First-principles data

Compound; Case; Method; Remark; Length of the new Ge-H bond in the product [Å]
Si0.5Ge0.5(100)-(2×1), with one F on each dimer atom; etch step H(g) → H (on the site's neighbour Ge), with the surface's Ge-Ge parted (the first reaction of H• near the Si-Ge back bond of (*Ge)(*GeF)(*Si)SiF), near the site: one Ge that starts bonded to Si at 2.39, Ge at 2.44, Ge at 2.44 and Ge at 2.45 Å, 1.22 nm² cell; r2SCAN+rVV10; one random arrangement of the alloy; 1.56